Simulation summary

| formula | space group | case | method | remark | result |
|---|---|---|---|---|---|
| gaseous P(tBu)Cl2 | - | name: (tert-butyl)dichlorophosphine | binary-encounter-Bethe (BEB) theory on Hartree-Fock orbitals with an ωB97M-V threshold | this method missed its lab check | peak total electron-impact ionization cross section 19.5 Å² |
| gas-phase ligand exchange between SiH2(OCH3)2 and AlH3 to form SiH3OCH3 and AlH2(CH3O) | - | - | transition-state theory with Eckart tunneling on PBE0-D3(BJ)//ωB97X-D3(BJ) | not checked against measurements; overstated, as the saddle lies below the reactants | log10 of the rate constant in cm³ molecule⁻¹ s⁻¹ (100 °C, high-pressure limit) -9.3; log10 of the rate constant in cm³ molecule⁻¹ s⁻¹ (200 °C, high-pressure limit) -9.3; log10 of the rate constant in cm³ molecule⁻¹ s⁻¹ (300 °C, high-pressure limit) -9.4; log10 of the rate constant in cm³ molecule⁻¹ s⁻¹ (400 °C, high-pressure limit) -9.8 |
| reaction 4 Zn(C2H5)2(g) + WOF4(g) → W(s) + 4 Zn(C2H5)F(g) + 7/2 C2H4(g) + CO(g) + 3 H2(g) | - | - | optB88-vdW//rev-vdW-DF2 | this method missed its lab check, putting depositions too far uphill | electronic reaction energy 5.17 eV; reaction free energy with each gas at 1 bar (200 °C) 0.15 eV; reaction free energy with each gas at 1 bar (300 °C) -0.73 eV; reaction free energy with each gas at 1 bar (400 °C) -1.60 eV |
| amorphous In-Ga-Zn oxide (In:Ga:Zn = 2:1:2) | - | metal with a share of the trapped electrons at an O vacancy holding one H (charge -1; with two electrons trapped on metals) | r2SCAN | such values missed their lab check; a learned potential made the glass; most sites may ionize in a larger cell; some sites aren't minima in HSE06; some sites include a lasting rearrangement of the glass; most sites are probably less stable than at charge +1 | size of the quadrupole coupling C_Q of ⁷¹Ga (mean over 8 sites where that is Ga) 24.0 MHz; size of the quadrupole coupling C_Q of ⁷¹Ga (lowest of 8 sites where that is Ga) 15.3 MHz; size of the quadrupole coupling C_Q of ⁷¹Ga (highest of 8 sites where that is Ga) 28.5 MHz; scatter (1σ) of the size of the quadrupole coupling C_Q of ⁷¹Ga (over 8 sites where that is Ga) 4.5 MHz |
| Pd3Be | Cmcm | - | RPBE | not checked against measurements | electron-phonon coupling constant λ 0.140; transport electron-phonon coupling constant λ_tr (along a) 0.127; transport electron-phonon coupling constant λ_tr (along b) 0.135; transport electron-phonon coupling constant λ_tr (along c) 0.150; logarithmic average phonon energy ω_log 13.3 meV |
| In-Ga-Zn oxide (amorphous, 1:3:2 metal atomic ratio) | - | In atom (bonded to 6 O; 3.63 Å from the defect) at an O vacancy holding one H (charge +1; as H on metal; the missing O was bonded to 3 Ga; nearest metals Ga at 1.8 Å, Ga at 1.8 Å, Ga at 3.3 Å, Ga at 3.4 Å and Ga at 3.4 Å) | HSE06 on r2SCAN geometries | such values missed their lab check, which had only other elements; a learned potential made the glass | quadrupole coupling C_Q of ¹¹⁵In -274 MHz |
| Si(110) with adsorbed H covering the rest of the surface | - | band of the symmetric B-H stretch of BH2 bonded to two Ge (one mode per cell) at the reacting site after the step B2H6(g) → BH3* + BH3(g) (at two bonded surface atoms (bare Ge and bare Ge)), A_cell = 1.3 nm² | PBEsol | the product may have lower forms | mean length of the stretching bonds 1.206 Å |
| acetic acid adsorbed on GaN(0001), with three F for every four top Ga atoms | - | molecularly adsorbed at 0.95 per nm² | r2SCAN+rVV10 | the slab has an unscreened polarization field; a bond of the surface opens | deformation energy of the surface 1.56 eV; deformation energy of the adsorbate 0.71 eV; interaction energy of the deformed adsorbate and surface -4.56 eV; nonlocal dispersion term of the adsorption energy -0.29 eV |
| bare Rh(111) | - | ordered monolayer of the alkyne C8H6 (R-C≡CH → RCC* + ½ H2, R = phenyl) | rev-vdW-DF2 | this kind of calculation missed its lab check | packing density with the lowest energy per molecule (out of 3.22, 4.02 and 4.6) 4.02 molecules/nm² |
| (OH + H)/AlN(10-10) (one Al-OH bond per top Al, one N-H bond per top N) | - | surface O atom (bonded to Al, and to W of the adsorbate; level with the adsorbate-free surface's top heavy atom) beside the adsorbed product of the step O-H* + WF6 → O-WF5* + HF, adsorbed at an areal density of 1.08/nm² | HSE06 ΔSCF on r2SCAN+rVV10 geometries | its lab check passed, but had no case like this; the surface is metastable, as it has a lower form; the product may have lower forms | core-level O 1s binding energy (from the vacuum level of the adsorbate-free surface, calibrated to one measured line) 537.11 eV |
| step Si2Cl6* → SiCl2SiCl3* + Cl* on Cp-precovered CoSi(100) (Co/Si termination, 1.9 Cp nm⁻²) | - | lateral cell area: 1.56 nm² | optB88-vdW//rev-vdW-DF2 | the same calculation in rev-vdW-DF2 missed its lab check on clean surfaces' barriers; the clean surface's value is doubtful; the clean surface's cell may differ in width | energy of the transition state less that on the clean surface, both relative to the gas -0.32 eV |
| CuAu-type InGaAs2 | - | substitutional Te impurity at the As site, In and Ga in alternate (001) planes (the real alloy is mostly random), charge +1, atom: As with 2 Ga at 2.48 Å and 2 In at 2.61 to 2.64 Å, 4.2 Å from the defect | HSE06 ΔSCF on r2SCAN geometries | such values missed their lab check; one k-point can split like atoms by about 0.3 eV | core-level As 3d binding-energy shift (relative to the perfect crystal) 0.26 eV |
| Hf diffusion along the coincidence interface between Rh (111) and the O-terminated (0001) face of α-quartz SiO2 | - | commensurate 13:4 interface supercell, rotated 13.9°, SiO2 strained -1.5%/-1.5% | RPBE | the same calculation in r2SCAN missed its lab check; an idealized interface; metastable, as the host can rebuild around the defect | activation energy including any defect formation (along [-101]) 2.17 eV; activation energy including any defect formation (along [1-21]) 2.17 eV; activation energy in the easiest direction minus the bulk's -1.11 eV; activation energy in the easiest direction minus the bulk's, plus the segregation energy -3.52 eV |
| amorphous phase of MgSiO3 | - | one He atom, energetically preferred site in one glass model, centered 2.35 Å from the nearest atom of the unperturbed network, closest approach He–Mg at 2.35 Å | r2SCAN+rVV10 | not checked against measurements; a learned potential made the glass | solution energy (from the free gas, negative if bound) 0.03 eV; zero-point correction to the solution energy 0.04 eV |
| amorphous In-Zn oxide (In:Zn = 1:5) | - | O atom (bonded to 2 In and 2 Zn; 3.16 Å from the defect) at interstitial H (charge -1; as H on metal; nearest metals Zn at 1.7 Å, Zn at 1.7 Å, Zn at 2.9 Å, Zn at 3.1 Å and Zn at 3.2 Å) | r2SCAN | not checked against measurements; a learned potential made the glass; usually not the lowest form at this charge; without the cell's charged background, about 0.2 eV higher per unit of positive charge; with the core hole its sign may differ | initial-state O 1s binding-energy shift (relative to its element's mean in the defect-free film) -0.05 eV; initial-state O 1s binding-energy shift (relative to the same atom without the defect) 0.16 eV |
| ZB InP | - | substitutional Fe impurity at the In site, charge -1, spin 2, about D2d symmetry, nucleus: In with 4 P at 2.56 Å, 8.34 Å from the atom with the most spin, mean of 8 alike | r2SCAN on HSE06 geometries | - | net spin on the atom (in its Voronoi cell) 0.001 electrons |
| PbZrO3 | Pbam | Na in an interstitial position | r2SCAN | this charge state isn't settled | Bader charge of the Na atom (defect charge -1) 0.81 e |
| bond-breaking step MoO2Cl2* → MoOCl2* + oxygen adatom on molybdenum (321) with a preadsorbed NH density of 12.6 nm⁻² | - | lateral cell area: 1.11 nm² | RPBE//rev-vdW-DF2 | the barrier may be far too high, as the path may not begin at the reactant's lowest pose; the layer rearranges into a higher form than its reference, and a lower one may exist; the barrier may be far too high, as the top wasn't joined to the reactant; no saddle, as the path falls straight to the products | energy of the proposed path's top relative to the gas-phase reactant -1.13 eV |
| Mo5Si3 | I4/mcm | W5Si3-type structure, in shear on (110) along [001], other stresses relaxed | r2SCAN | - | strain energy (at 21% shear strain) 191.3 meV/atom; strain energy (at 24.5% shear strain) 244.2 meV/atom; strain energy (at 26.3% shear strain) 272.8 meV/atom; strain energy (at 28% shear strain) 298.6 meV/atom; strain energy (at 28.9% shear strain) 312.4 meV/atom |
| fluorinated anatase TiO2(101), with 5.2 terminal F and 5.2 bridging F per nm², after replacing 2.6 O per nm² by 2 F each | - | reaction O(surface) + F2(g) → 2 F(surface) + 1/2 O2(g), 1.16 nm² cell | HSE06//r2SCAN+rVV10 | not checked against measurements; a rebuilt layer, which a real surface needn't reach | mean reaction energy (from zero up to this coverage) -3.83 eV |
| In-Ga-Zn oxide (amorphous, 5:1:3 metal atomic ratio) | - | O atom (bonded to 2 In and 2 Zn; 3.41 Å from the defect) at an O vacancy holding one H (charge -1; as H on metal; the missing O was bonded to 2 In and 2 Zn; nearest metals In at 1.6 Å, In at 2.0 Å, Zn at 2.1 Å, Zn at 3.2 Å and Zn at 3.5 Å) | HSE06 on r2SCAN geometries | such values missed their lab check; a learned potential made the glass; metals trap two of the electrons, and in HSE06 such forms are almost never as stable as charge +1 | quadrupole coupling C_Q of ¹⁷O 2.73 MHz |
| amorphous InGaZnO4 with 6.9 OH/nm² | - | band of the Ga-O stretch of O bonded to Ga and Si (mixed with the Si-O stretch of O bonded to Ga and Si; symmetric Si-C stretch of CH3 bonded to Si; one mode per cell) at the reacting site after the step O-H* + SiMe3(NMe2) → O-SiMe3* + HNMe2, A_cell = 1.2 nm² | rev-vdW-DF2 | one small patch, and a learned potential made the glass; the product may have lower forms | mean length of the stretching bonds 1.789 Å |
| cassiterite (SnO2) | - | Ga–Nb complex (Ga_Sn–Nb_Sn), charge +1, spin 1/2, about Cs symmetry, nucleus: Sn with 6 O at 2.05 to 2.09 Å, 4.85 Å from the atom with the most spin, mean of 2 alike | DD-PBE0 on HSE06 geometries | the isotropic part lacks core polarization | isotropic ¹¹⁹Sn hyperfine coupling a 12.4 MHz; axial ¹¹⁹Sn hyperfine coupling b (A∥ = a + 2b) -0.65 MHz |
| SiHI2* on TaSi2(10-12) (Si-terminated) with 9.2 Cl per nm² pre-adsorbed | - | lateral cell area: 1.53 nm² | RPBE//rev-vdW-DF2 | the same calculation in rev-vdW-DF2 missed its lab check on clean surfaces; the surface itself rearranges; the layer rearranges into a higher form than its reference, and a lower one may exist; the layer has a lower arrangement that the search missed; may include a further rebuilding of the surface; the layer is metastable | formation energy (against HI(g), SiH4(g) and H2(g)) 0.78 eV |
| bare (001) surface of C54-TiSi2 | - | Si atom (bonded to 4 O, and to Si of the surface) of intact adsorbed Si(OEt)4, adsorbed at an areal density of 0.64/nm² | r2SCAN+rVV10 | the thin slab distorts; the surface is metastable, as it has a lower form | shortest bond length Si-O 1.66 Å; longest bond length Si-O 1.90 Å; bond length Si-Si (to the surface) 2.44 Å; height above the adsorbate-free surface's top heavy atom 2.3 Å |
| interstitial H near the SiO2 interfaces with the +c and −c polar faces of 4H-SiC (interface model 3) | - | 2.3 Å into the 4H-SiC from interface 2, the C face, (000-1), of 4H-SiC against SiO2, bonded to 1 C at charge +1, bonded to 3 Si at charge -1 | HSE06 | one site in one model; its depth differs with its charge; this method missed its lab check; includes rebonding | mass-weighted displacement ΔQ between the charge states (+1/-1) 7.0 amu^½ Å |
| wurtzite Al0.67Sc0.33N(0001) film sandwiched between Ti-terminated TiN(111) electrodes under short-circuit conditions | - | 8 cation planes thick, ordered alloy with zigzag chains of the rarer cation, rock-salt TiN strained to fit the film, abrupt single-domain model, with Al in place of all the outermost cations at its top interface, at the top electrode | r2SCAN+rVV10 | this method missed its lab check; the electrode is strained by up to 5.6%; includes any change in the interface's bonding | change in the electron barrier on polarization switching (pointing away from the electrode minus toward it) -1.00 eV; effective screening length -0.038 Å |
| gas-phase dissociative electron attachment e⁻ + TiEt4 → TiEt3 + C2H5⁻ | - | - | PBE0-D3(BJ)//ωB97X-D3(BJ) | not checked against measurements | thermochemical threshold energy at 0 K 2.85 eV |
| α-cristobalite SiO2(101) slab bearing 4.9 single silanols (≡Si-OH) per square nanometer of surface | - | band of the bend of OH bonded to Si (mixed with the Si-O stretch of OH bonded to Si; the lower in wavenumber of 2 such; one mode per cell) at the reacting site after the step O-H* + SiMe3(OEt) → O-SiMe2(OEt)* + CH4, A_cell = 1.6 nm² | r2SCAN+rVV10 | such values missed their lab check in r2SCAN+rVV10; the product may have lower forms | harmonic wavenumber 887 cm-1 |
| O-site F dopant in amorphous InGaZnO (In/Ga/Zn = 2/3/1) | - | EF = E_CBM, chemical potentials from ½F2 and ½O2, O site with bonds of 1.86 Å to Ga, 2.05 Å to Zn, and 2.10 and 2.30 Å to In before substitution | DD-PBE0 | a learned potential made the glass; not checked against measurements; one site in one model | formation energy (charge +1) -0.47 eV |
| bilayer of H-WSeTe (Se-W-Te from the bottom) sliding from AbA BcB to AbA CaC stacking | - | stacking listed bottom to top, anions in uppercase | r2SCAN+rVV10 | not checked against measurements | sliding barrier (out of AbA CaC stacking) 12.39 meV per unit cell; peak interlayer shear stress (out of AbA BcB stacking) 464 MPa |
| Ge(110) whose top-layer Ge atoms each carry one H | - | etch step (*Ge)(*GeH)GeI2 + I(g) → (*GeH)GeI3 + *Ge• (I• breaking the Ge-Ge back bond; once the site has reacted with 1 HI), A = 1.36 nm² per surface cell | RPBE//r2SCAN+rVV10 | not checked against measurements; without the halogen atom's spin-orbit coupling | reaction energy (from the separated reactants to the product) -1.98 eV |